DFT results

gaseous BH2(NHtBu) (name: (tert-butylamino)borane) was studied in B2GP-PLYP-D3(BJ)//ωB97X-D3(BJ) (remark: not checked against measurements), where its IP_ad equals 9.29 eV.

Within ωB97M-V//ωB97X-D3(BJ), gaseous TaI5 (name: tantalum pentaiodide) (remark: not checked against measurements) is found to have an adiabatic IP (cation undergoes rearrangement) of 8.25 eV and an EA (adiabatic) of 3.35 eV.

Within B2GP-PLYP-D3(BJ)//ωB97X-D3(BJ), gaseous Ti(NEt2) (name: (diethylamido)titanium) (remark: not checked against measurements; a ground state's spin is unsure; an electronic state is unsure) is found to have an adiabatic IP (cation undergoes rearrangement) of 5.49 eV, an electron affinity (vertical) of 0.42 eV and an EA (adiabatic) of 0.66 eV.

gaseous OsOF3 (name: trifluorooxoosmium) was studied in B2GP-PLYP-D3(BJ)//ωB97X-D3(BJ) (remark: not checked against measurements), where its IP_ad equals 10.48 eV, its electron affinity (vertical) equals 2.98 eV and its EA (adiabatic) equals 3.48 eV.

Within ωB97M-V//ωB97X-D3(BJ), gaseous BH2(NHMe) (name: (methylamino)borane) (remark: not checked against measurements) is found to have an IP_ad of 9.73 eV.

gaseous CI (name: iodomethylidyne radical) was studied in B2GP-PLYP-D3(BJ)//ωB97X-D3(BJ), where its IP_ad equals 8.46 eV.

Within PBE0-D3(BJ)//ωB97X-D3(BJ), gaseous GaH2Et (name: ethyldihydridogallium) (remark: not checked against measurements) is found to have an IP_ad of 8.62 eV, an EA (adiabatic) of 0.19 eV and a negative-ion vertical detachment energy of 0.82 eV.

gaseous Mo(CO)(PF3) (name: carbonyl(trifluorophosphine)molybdenum) was studied in CCSD(T)//ωB97X-D3(BJ) (remark: not checked against measurements; a large triples correction; a ground state's spin is unsure), where its IP_ad equals 6.81 eV.

Within r2SCAN-D4//ωB97X-D3(BJ), gaseous GaCl2I (name: dichloroiodogallium) (remark: not checked against measurements) is found to have an IP_ad of 9.80 eV and an EA (adiabatic) of 2.11 eV.

gaseous SbCl2(NH3) (name: amminedichloroantimony) was studied in ωB97M-V//ωB97X-D3(BJ) (remark: not checked against measurements), where its IP_ad equals 6.52 eV.

gaseous LaCl2I (name: dichloroiodolanthanum) was studied in CCSD(T)//ωB97X-D3(BJ) (remark: not checked against measurements), where its IP_ad equals 9.15 eV and its EA (adiabatic) equals 1.69 eV.

Within PBE0-D3(BJ)//ωB97X-D3(BJ), gaseous PtI2 (name: platinum diiodide) (remark: not checked against measurements; the ion may have a lower form) is found to have an IP_ad of 9.25 eV.

Within r2SCAN-D4//ωB97X-D3(BJ), gaseous ZnEtF (name: ethylfluorozinc) (remark: not checked against measurements) is found to have an IP_ad of 9.63 eV.

gaseous GeFBr (name: bromofluorogermylene) was studied in B2GP-PLYP-D3(BJ)//ωB97X-D3(BJ) (remark: not checked against measurements), where its IP_ad equals 10.32 eV, its electron affinity (vertical) equals 0.97 eV, its EA (adiabatic) equals 1.21 eV and its negative-ion vertical detachment energy equals 1.40 eV.

Within ωB97M-V//ωB97X-D3(BJ), gaseous MoOCl2(OMe2) (name: dichloro(dimethyl ether)oxomolybdenum) (remark: not checked against measurements) is found to have an IP_ad of 7.55 eV.

Within B2GP-PLYP-D3(BJ)//ωB97X-D3(BJ), gaseous Fe(CO)3(OH2) (name: aquatricarbonyliron) (remark: not checked against measurements; spin-contaminated; a ground state's spin is unsure) is found to have an IP_ad of 6.27 eV.